* amorphous In-Zn oxide (In:Zn = 2:1), O atom (bonded to 2 In and 1 Zn; 2.61 Å from the defect) at an O vacancy holding one H (charge -1; as H on metal; the missing O was bonded to 3 In and 1 Zn; nearest metals Zn at 1.8 Å, In at 1.8 Å, In at 2.2 Å, Zn at 2.9 Å and In at 3.2 Å): DFT-r2SCAN (remark: not checked against measurements; a learned potential made the glass; it may ionize in a larger cell; metals trap two of the electrons, and in HSE06 such forms are almost never as stable as charge +1; without the cell's charged background, about 0.2 eV higher per unit of positive charge; with the core hole its sign may differ) initial-state O 1s binding-energy shift (relative to its element's mean in the defect-free film) -0.25 eV, initial-state O 1s binding-energy shift (relative to the same atom without the defect) 0.10 eV
* amorphous Ga-Zn-O with Ga:Zn = 1:1, O atom (bonded to 2 Ga and 1 Zn; 3.59 Å from the defect) at interstitial H (charge +1; as a hydroxyl; nearest metals Ga at 2.3 Å, Zn at 2.3 Å, Ga at 2.4 Å, Ga at 2.6 Å and Zn at 2.8 Å): DFT-r2SCAN (remark: not checked against measurements; a learned potential made the glass; without the cell's charged background, about 0.2 eV higher per unit of positive charge; with the core hole its sign may differ) initial-state O 1s binding-energy shift (relative to its element's mean in the defect-free film) 0.41 eV, initial-state O 1s binding-energy shift (relative to the same atom without the defect) 0.13 eV
* amorphous In-Ga-Zn oxide (In:Ga:Zn = 3:1:1), O atom (bonded to 2 In and 1 Ga; 3.39 Å from the defect) at interstitial H (charge +1; as a hydroxyl; nearest metals Ga at 2.5 Å, Zn at 2.6 Å, In at 2.7 Å, In at 2.9 Å and In at 3.1 Å): DFT-r2SCAN (remark: not checked against measurements; a learned potential made the glass; without the cell's charged background, about 0.2 eV higher per unit of positive charge; with the core hole its sign may differ) initial-state O 1s binding-energy shift (relative to its element's mean in the defect-free film) 0.40 eV, initial-state O 1s binding-energy shift (relative to the same atom without the defect) -0.23 eV
* amorphous InGaZnO4 of low density (5.24 g/cm³), O atom (neighbours Ga at 1.80 Å (which has 3 O), Zn at 1.94 Å (4 O), Zn at 1.95 Å (4 O); 2.91 Å from the defect) at an O vacancy holding one H (charge +1; as H on metal; the missing O was bonded to 2 Ga and 1 Zn; nearest metals Ga at 1.7 Å, Ga at 1.8 Å, Zn at 3.4 Å, Ga at 3.9 Å and In at 3.9 Å): DFT-r2SCAN (remark: not checked against measurements; a learned potential made the glass; without the cell's charged background, about 0.2 eV higher per unit of positive charge; with the core hole its sign may differ) initial-state O 1s binding-energy shift (relative to its element's mean in the defect-free film) -0.53 eV, initial-state O 1s binding-energy shift (relative to the same atom without the defect) 0.41 eV